Simulation summary

When hexagonal NaTaSe$_2$ [P6$_3$/mmc] is calculated with DFT-r2SCAN, the shear modulus G is 47 GPa and the elastic modulus is 116 GPa.